Crystal	Symmetry	Method	Magnetic moment [μB/atom]
CrO(AsO4)	P4/n	r2SCAN+U	0.1
TiO2-II	Pbcn	r2SCAN+U	0.0
BaCrI4	I4/mcm	PBE	0.0
CuMnOF2	P-1	r2SCAN+rVV10	0.8
Li2CoBO4	I-4	r2SCAN+U	0.0
CaCrCl6	R3	r2SCAN+rVV10	0.2
(NH4)2(Br3)Br	P2221	r2SCAN+rVV10	0.0
Na2Mg3C9Cl8	P-3m1	r2SCAN+rVV10	0.0